DFT results

crystal; symmetry; functional; remark; result
yttrium scandium indium nitride YScIn₂N₄; I4̄m2; DFT (PBEsol); doubtful; hole mass (harmonic mean over directions) 0.785 m_e
Lu1 O8 P2 Sc1; I4̄m2; DFT (PBE); -; "hole mass (harmonic mean over directions) 2.889 m_e; shear modulus (Hill average) 70.54 GPa; Young's modulus (Hill average) 181.8 GPa; highest zone-centre vibration of the computed cell 1058 cm⁻¹; Poisson's ratio (Hill average) 0.288; longitudinal speed of sound in a polycrystal 6.903 km/s"